DFT-LDA predicts that ordered Sc₀.₅In₀.₅N in No. 12 has a harmonic mean of the directional hole effective masses of 0.520 m_0. DFT (PBEsol) gives Cs2PtBr6 in Fm-3m (remark: doubtful) a harmonic mean of the directional hole effective masses of 1.140 m_0. DFT-LDA gives ordered In₀.₂₅Ga₀.₇₅Te in No. 156 (remark: doubtful: the gap is so narrow that the bands may be inverted) a harmonic mean of the directional hole effective masses of 0.109 m_0. r2SCAN meta-GGA predicts that TiGeSiO₆ in No. 3 (under uniaxial strain of -3% in the [010] direction, other dimensions fixed) (remark: doubtful) has a harmonic mean of the directional hole effective masses of 2.715 m_0 and an E_strained − E_unstrained of 7.378 meV/atom. rev-vdW-DF2 predicts that TiHfPb₂O₆ in No. 99 has a harmonic mean of the directional hole effective masses of 0.535 m_0. DFT-LDA gives ScInO₃ in No. 8 a harmonic mean of the directional hole effective masses of 2.864 m_0. PW91 gives a sheet of InSe (indium monoselenide) a harmonic mean of the directional hole effective masses of 3.684 m_0. r2SCAN meta-GGA predicts that ZrSiC₂ in No. 186 (uniaxial strain ε = -2.25% along [0001]) has a harmonic mean of the directional hole effective masses of 0.801 m_0, an E_strained − E_unstrained of 6.777 meV/atom and a uniaxial tensile stress (negative in compression) of -7.187 GPa. DFT (PBEsol) gives Al₂GaScN₄ in No. 156 a harmonic mean of the directional hole effective masses of 0.780 m_0. DFT (PBEsol) gives BaCa2F6 in P-3m1 (remark: doubtful) a harmonic mean of the directional hole effective masses of 3.408 m_0. DFT (PBE) gives Al3P2As in P3m1 a harmonic mean of the directional hole effective masses of 0.308 m_0, a shear modulus (VRH average) of 44.34 GPa, a Hill-averaged Young's modulus of 111.7 GPa, an elastic stiffness coefficient c11 of 144.7 GPa and an elastic stiffness coefficient c12 of 48.11 GPa. r2SCAN meta-GGA predicts that ordered In₀.₂Ga₀.₈Sb in No. 82 has a harmonic mean of the directional hole effective masses of 0.054 m_0. DFT (PBE) predicts that CO2 in P3221 (at 10 GPa) (remark: doubtful) has a harmonic mean of the directional hole effective masses of 1.759 m_0. rSCAN predicts that TaK₂SbO₆ in No. 123 (uniaxial strain ε = +1% along [110]) (remark: doubtful) has a harmonic mean of the directional hole effective masses of 1.225 m_0. r2SCAN meta-GGA gives Hf3SnO8 in Pmm2 (remark: doubtful) a harmonic mean of the directional hole effective masses of 1.454 m_0. DFT (PBE) predicts that HfSiC₂ in No. 186 has a harmonic mean of the directional hole effective masses of 1.261 m_0. PW91 gives ordered Hf₀.₇₅Zr₀.₂₅O₂ in No. 111 ((001)-plane biaxial strain: +1%, cell clamped out of plane) (remark: doubtful) a harmonic mean of the directional hole effective masses of 1.540 m_0. LAK predicts that Sn₂LaKO₆ in No. 123 (uniaxial strain ε = +2% along [001]) has a harmonic mean of the directional hole effective masses of 1.764 m_0. DFT (PBEsol) gives BaH₂GeO₄ in No. 122 (P = 6 GPa) (remark: doubtful) a harmonic mean of the directional hole effective masses of 3.907 m_0. DFT (PBE) gives SrTiO₃ (strontium titanate) in No. 99 (remark: doubtful) a harmonic mean of the directional hole effective masses of 1.168 m_0. rev-vdW-DF2 predicts that SnHfS₃Se in No. 156 has a harmonic mean of the directional hole effective masses of 0.318 m_0. PBE+D3(BJ) gives In4Se3S in R3m (-2.4% biaxial strain in the (0001) plane, other dimensions held) a harmonic mean of the directional hole effective masses of 0.166 m_0 and a mean in-plane stress (negative in compression) of -2.349 GPa. DFT-LDA gives a sheet of ScGeBiTe4 a harmonic mean of the directional hole effective masses of 0.437 m_0. RPBE gives YAlN2 in R-3m a harmonic mean of the directional hole effective masses of 0.451 m_0.